First-principles data

SrSc2IrO6 in P21/c, no spin | r2SCAN | density ρ: 6.26 g/cm3 | cohesive energy of the solid: 6.18 eV/atom | total density of states (TDOS) at EF: 0.156 per eV per atom
Gd2Zn2O5 in Pna21 | r2SCAN | formation enthalpy: -2.71 eV/atom
BiMnRhSe4 in P2/c | r²SCAN+rVV10 | magnetization M: 0.00 Bohr magnetons per atom
YMoO3 in Pnma | r2SCAN | volume: 12.1 Å^3/atom
FeHfNS2 in P3m1 | r²SCAN+rVV10 | volume: 16.2 Å^3/atom
Pd3Hg5Te in Pnma | HSE06 | calculated Eg: 0.00 eV
GdIrO3 in R-3 | r2SCAN | magnetization M: 0.00 Bohr magnetons per atom
KMn3O6 in Cmcm | r²SCAN+U+rVV10 | magnetization M: 0.00 Bohr magnetons per atom